compound & space group & method & result \\
\hline
AgPaS₄Sr & Imma & HSE06 & calculated direct band gap 1.87 eV; calculated E_g^SOC 1.65 eV; calculated E_g^dir (with SOC) 1.65 eV \\
Al₆O₁₆Sr₄W & I4̄3m & GW (G0W0@r²SCAN) & calculated direct band gap 6.62 eV; QP renormalization factor Z_VBM 0.80; renormalisation factor Z at the conduction-band minimum 0.87; calculated E_g^SOC 6.62 eV; calculated E_g^dir (with SOC) 6.62 eV \\
ordered Hg₀.₇₅Cd₀.₂₅Te & P4̄3m & GW (G0W0@HSE06) & calculated direct band gap 0.43 eV; QP renormalization factor Z_VBM 0.74; renormalisation factor Z at the conduction-band minimum 0.76 \\
K2ZrS4 & Pbca & HSE06 & calculated direct band gap 2.82 eV; calculated E_g^SOC 2.81 eV \\
F₉K₃Na₂Ti & P3̄m1 & HSE06 & calculated direct band gap 4.63 eV; calculated E_g^SOC 4.61 eV \\
Ag₂CuO₄Rh & P2/m & HSE06 & calculated direct band gap 1.04 eV \\
K2Fe(CO3)2 & C2/m & HSE06 & calculated direct band gap 3.91 eV \\
Co₂MgNa₃O₆ & C2 & HSE06 & calculated direct band gap 2.95 eV \\
O₆Pa₂Pb & P3̄m1 & HSE06 & calculated direct band gap 3.82 eV; calculated E_g^SOC 3.53 eV; calculated E_g^dir (with SOC) 3.53 eV \\
Ag₃PS₃ & R3c & HSE06 & calculated direct band gap 2.59 eV; calculated E_g^SOC 2.06 eV \\
AgSeTeY & P2₁ & HSE06 & calculated direct band gap 1.44 eV; calculated E_g^SOC 1.37 eV; calculated E_g^dir (with SOC) 1.37 eV \\
B₁₂H₁₂Lu & C2/c & HSE06 & calculated direct band gap 1.63 eV \\